First-principles data

- Rb2TeS2 (space group Cmc21): PBEsol harmonic mean of the directional hole effective masses 0.707 m_e, VRH shear modulus G 11.55 GPa, E_Hill 28.77 GPa, Poisson's ratio νH in the Hill approximation 0.246, polycrystalline longitudinal sound velocity 2.956 km s⁻¹